Relaxed structures from a DFT study of the reaction BH3* + I* → BH2* + HI* on Mo(321) precovered with 6.3 I per nm²

They can include metastable forms and reference structures, such as a clean host or a free molecule. Learned potentials proposed many of the starting structures, and made any amorphous part.

A slab (I7Mo66), relaxed in rev-vdW-DF2 with the first 30 atoms held:
73
Lattice="9.9571 0 0 -1.9914 11.1768 0 0 0 25" pbc="T T F"
Mo 0 0 6
Mo 7.966 1.863 6
Mo 5.974 3.726 6
Mo 3.983 5.588 6
Mo 1.991 7.451 6
Mo 0 9.314 6
Mo 2.987 0.532 6.841
Mo 0.996 2.395 6.841
Mo 8.961 4.258 6.841
Mo 6.97 6.121 6.841
Mo 4.978 7.983 6.841
Mo 2.987 9.846 6.841
Mo 5.974 1.065 7.683
Mo 3.983 2.927 7.683
Mo 1.991 4.79 7.683
Mo 0 6.653 7.683
Mo 7.966 8.516 7.683
Mo 5.974 10.379 7.683
Mo 8.961 1.597 8.525
Mo 6.97 3.46 8.525
Mo 4.978 5.322 8.525
Mo 2.987 7.185 8.525
Mo 0.996 9.048 8.525
Mo -0.996 10.911 8.525
Mo 3.983 0.266 9.366
Mo 1.991 2.129 9.366
Mo 0 3.992 9.366
Mo 7.966 5.854 9.366
Mo 5.974 7.717 9.366
Mo 3.983 9.58 9.366
Mo 6.995 0.797 10.219
Mo 5 2.66 10.225
Mo 3.018 4.515 10.204
Mo 1.023 6.389 10.216
Mo -0.982 8.243 10.217
Mo 6.986 10.121 10.231
Mo 2.005 8.761 11.033
Mo 0.045 1.314 11.056
Mo 8.014 3.171 11.053
Mo 6.016 5.042 11.075
Mo 4.029 6.895 11.066
Mo 0.029 10.614 11.051
Mo 3.005 1.853 11.92
Mo 1.048 3.728 11.865
Mo -0.98 5.577 11.894
Mo 6.985 7.464 11.918
Mo 4.982 9.302 11.866
Mo 2.992 11.135 11.888
Mo 6.005 2.333 12.724
Mo 2.034 6.095 12.72
Mo 8.023 0.481 12.764
Mo 4.031 4.245 12.807
Mo -0.005 7.957 12.773
Mo 8.007 9.847 12.756
Mo 8.96 2.934 13.441
Mo 1.045 1.061 13.505
Mo 7.014 4.861 13.485
Mo 5.015 6.656 13.526
Mo 2.967 8.449 13.478
Mo 1.038 10.347 13.515
Mo 3.97 1.636 14.248
Mo 1.813 3.504 14.32
Mo 0.008 5.264 14.255
Mo 8.007 7.257 14.307
Mo 5.867 9.056 14.298
Mo 3.967 10.849 14.252
I 7.287 1.756 15.48
I 4.153 4.046 15.732
I 4.053 7.687 16.046
I 1.881 10.797 16.243
I 0.873 1.847 16.325
I 7.781 9.222 16.34
I 8.204 5.37 16.43
